DFT results

## trigonal Co5Pd3 in P3m1
LDA results
magnetic moment: 1.16 μB/atom

## monoclinic Ga3BN2As2 in Cm, neutral V(As) center (next to 2 B and 2 Ga), supercell size: 32 atoms, reference: pure elements
OFR2 results
remark: doubtful: it includes the strain energy of another functional's geometry
formation energy: 2.44 eV

## Pt9AuCu2 in P4/mmm, neutral Pt vacancy (site 1 of 4), 48-atom cell
r²SCAN results
mean outward shift of the defect site's first shell of neighbours: -0.051 Å
largest shift of a host atom: 0.141 Å

## tetragonal MgAg2SiS4 in I-42m
HSE06 results
remark: doubtful: it includes the strain energy of another functional's geometry
formation energy: -0.74 eV/atom

## monoclinic LaCoN3 in C2/m, neutral F(i) center, periodic cell with 30 atoms
HSE06 results
calculated gap between filled and empty levels: 0.000 eV
net spin moment of the cell: 1 μB
largest spin moment on one atom: 0.659 μB

## Ti4TaRu5 in P4/mmm, (110) surface, 4.3 Å film
MACE-MPA-0 (machine-learned potential) results
surface energy: 2.20 J/m2

## tetragonal Mn2CuCoSe4 in P-42m
r²SCAN results
density of states within about 0.4 eV of the Fermi level: 0.409 states/eV per atom
spin polarisation near the Fermi level: 77.82 %
largest spin moment on one atom: 3.842 μB

## orthorhombic CaLaAgSe3 in Cmcm, neutral Ag(La) center, supercell size: 36 atoms, reference: pure elements
r²SCAN results
remark: doubtful: the cell's symmetry or starting geometry may have kept it from a lower structure
formation energy: 6.97 eV

## SrZn2In in R3m, (11-20) surface, 4.4 Å film
rev-vdW-DF2 results
calculated band gap: 0.00 eV

## monoclinic Ti5Nb5Si6 in Cm, neutral V(Si) center (site 2 of 4), periodic cell with 48 atoms
HSE12 results
density of states within about 0.4 eV of the Fermi level: 0.473 states/eV per atom

## tetragonal V5RuSi2 in P-4m2, neutral v(Ru) center, supercell size: 32 atoms, reference: pure elements
HSE06 results
remark: doubtful: it includes the strain energy of another functional's geometry
formation energy: 4.41 eV

## tetragonal BaAg2GaGe(100) surface in P4/nmm, film 9.1 angstroms in thickness
HSE06 results
density of states within about 0.2 eV of the Fermi level: 0.496 states/eV per atom